Computed values

| Formula | Symmetry | Method | Remark | Mixing energy relative to BN and AlN in the P-6m2 structure [meV per atom] |
|---|---|---|---|---|
| Al2BN3 | Amm2 | r2SCAN+rVV10 | doubtful: the cell and its end members may not have kept one structure | 120.1 |